Calculated properties

## (001)-oriented PbS$_4$W surface in I4$_1$/a, 3.9 Å film
LDA results
electron affinity: 4.96 eV

## GaAl2Sb3 in P3m1, (11-20) surface, 4.4 Å film
PBE results
electron affinity: 3.73 eV

## 3C-SiC in F-43m, (110) surface, 6.2 Å film, hydrogen-capped
PBEsol+D3 results
electron affinity: 2.80 eV

## CdAs in Pbca, (010) surface, 3.9 Å film
PBEsol results
electron affinity: 3.78 eV

## tsumgallite (GaHO$_2$), (010) facet, 4.5 Å film
PBE results
electron affinity: 5.57 eV

## Sn2S3Se in Cm, sheet, 1 layer
HSE06@PBE results
remark: doubtful
electron affinity: 4.95 eV

## (11$\bar{2}$0)-oriented CdN$_2$Si surface in R3m, 9.5 Å film
SCAN results
electron affinity: 4.66 eV

## ferroelectric LiTaO3 in R3c, (11-20) surface, 5.1 Å film
PBE results
electron affinity: 2.37 eV

## (100)-oriented MgO$_3$Zn$_2$ surface in Cmc2$_1$, 4.9 Å film
PBEsol results
electron affinity: 4.11 eV

## CsKBr2 in P-3m1, (11-20) surface, 7.1 Å film
HSE06@PBE results
electron affinity: 1.35 eV

## (001)-oriented aragonite-type CO$_3$Sr surface, 12.7 Å film
PBE results
remark: doubtful
electron affinity: 0.86 eV

## Cu2GaAlO4 in P-3m1, (10-10) surface, 12.6 Å film
PBEsol results
electron affinity: 4.06 eV